Calculated properties

compound & symmetry & case & functional & radial distance R of the 6 nearest O atoms from Pd [angstrom] & longitudinal force constant Φ$_L$(Pd–O) for the 6 O atoms nearest to Pd [eV/Å²] \\
\hline
MgO & Fm-3m & Pd on Mg's site, neutral, 2 unpaired electrons & GGA-PBEsol & 2.20 & 5.3 \\